{"formula": "Ag segregant at the Σ3 (112)[1-10] STGB in bcc W", "case": "W substitutional site, 1.4 Å off the boundary plane, 1 solute/0.74 nm²", "xc": "r²SCAN", "remark": "this method missed its lab check", "solute segregation energy, referenced to a substitutional site in bulk W (negative values favour segregation) [eV]": -0.55}